Computed values

When CN2OS2 in P212121 is calculated with LDA (remark: doubtful), the hole effective mass mh* harmonically averaged over directions is 5.992 m₀. We ran mTASK on LuClI2 in P21/m (remark: doubtful) and found that its hole effective mass mh* harmonically averaged over directions is 0.666 m₀.